Simulation summary

We ran r²SCAN on InIr2Nb2Sb (I-42d) and found that its average QTAIM atomic volume of Nb is 15.2 Å3, its average QTAIM atomic volume of Ir is 24.2 Å3, its average QTAIM atomic volume of In is 19.0 Å3 and its average QTAIM atomic volume of Sb is 21.4 Å3.
When Cl8H2KV (P-1) is calculated with r²SCAN+rVV10, the average QTAIM atomic volume of K is 21.9 Å3, the average QTAIM atomic volume of V is 7.7 Å3, the average QTAIM atomic volume of H is 3.5 Å3 and the average QTAIM atomic volume of Cl is 29.9 Å3.
When Ag2SeS3 (Cc) is calculated with r²SCAN, the average QTAIM atomic volume of Ag is 21.3 Å3, the average QTAIM atomic volume of Se is 20.0 Å3 and the average QTAIM atomic volume of S is 24.1 Å3.
We ran r²SCAN+rVV10 on CuI3Zn (P-1) and found that its average QTAIM atomic volume of Cu is 15.1 Å3, its average QTAIM atomic volume of Zn is 14.9 Å3 and its average QTAIM atomic volume of I is 43.5 Å3.
We ran r²SCAN on Bi7Nb3O18 (P1) and found that its average QTAIM atomic volume of Bi is 18.8 Å3, its average QTAIM atomic volume of Nb is 9.1 Å3 and its average QTAIM atomic volume of O is 14.0 Å3.
We ran r²SCAN on Ga4La2Pt3Zn (P-4m2) and found that its average QTAIM atomic volume of La is 21.5 Å3, its average QTAIM atomic volume of Pt is 25.3 Å3, its average QTAIM atomic volume of Zn is 16.2 Å3 and its average QTAIM atomic volume of Ga is 15.2 Å3.
When Co3CrNb2 (R-3m) is calculated with r²SCAN, the average QTAIM atomic volume of Nb is 14.4 Å3, the average QTAIM atomic volume of Cr is 11.3 Å3 and the average QTAIM atomic volume of Co is 12.9 Å3.
When Rb5Au2OCl (Immm) is calculated with r²SCAN+rVV10, the average QTAIM atomic volume of Rb is 28.8 Å3, the average QTAIM atomic volume of Au is 51.0 Å3, the average QTAIM atomic volume of O is 18.6 Å3 and the average QTAIM atomic volume of Cl is 45.4 Å3.